Simulation summary

| Crystal | Symmetry | Theory | Shear modulus [GPa] | Young's modulus [GPa] | Poisson ratio | Density [g/cm³] | Hydrostatic bulk modulus [GPa] | Universal anisotropy index | experimental value |
|---|---|---|---|---|---|---|---|---|---|
| Ge4N6Sr11 | P4/nbm | DFT-r2SCAN | 32.8 | 79.8 | 0.22 | 4.48 | 46.7 | 0.15 | - |
| AgGaZn4 | C2/m | DFT-r2SCAN | 21.6 | 58.7 | 0.36 | 7.79 | 51.6 | 3.2 | - |
| CaF6Ge | P312 | DFT-r2SCAN | 21.2 | 55.1 | 0.30 | 3.47 | 43.7 | 5.1 | - |
| Na4Cu(P3O9)2·4H2O | P-1 | DFT-r2SCAN | 19.3 | 49.1 | 0.28 | 2.62 | 35.6 | 0.85 | - |
| ordered CaAs0.5P0.5 | P-6m2 | r2SCAN+rVV10 | 35.6 | 87.1 | 0.22 | 3.10 | 51.7 | 0.09 | - |
| HfIrTi2 | Immm | DFT-r2SCAN | 71.1 | 185 | 0.30 | 11.3 | 155 | 0.36 | - |
| SrCa5Se6 | C2/m | r2SCAN+rVV10 | 35.8 | 87.5 | 0.22 | 3.97 | 52.4 | 0.43 | - |
| Eu2Ni12P7 | P-6 | DFT-r2SCAN | 69.4 | 183 | 0.32 | 7.77 | 166 | 0.07 | - |
| AlP2Ti6 | P-62m | DFT-r2SCAN | 80.8 | 204 | 0.26 | 4.48 | 143 | 0.21 | - |
| Ag2CaMg2 | I4/mmm | DFT-r2SCAN | 11.2 | 31.2 | 0.39 | 4.35 | 46.9 | 9.4 | - |
| NaO6Se2Y | Pna2_1 | DFT-r2SCAN | 23.4 | 58.6 | 0.25 | 4.13 | 38.1 | 1.1 | density 4.132 g/cm³ (single crystal, calculated from X-ray cell, X-ray diffraction) |
| BLa2Pt6Sn | R-3m | DFT-r2SCAN | 49.2 | 132 | 0.34 | 13.5 | 137 | 0.39 | - |